DFT results

formula  space group  method  electron effective mass m* [mₑ]
tetragonal MgPb2S2Se  I4/mmm  PBEsol+D3  0.23
hexagonal RbCsSc2Se4  P-6m2  mTASK  0.83
Sr2CdAsSb  Cmc21  PBEsol  0.09
tetragonal Au2AlGaS4  I-4  r²SCAN  0.14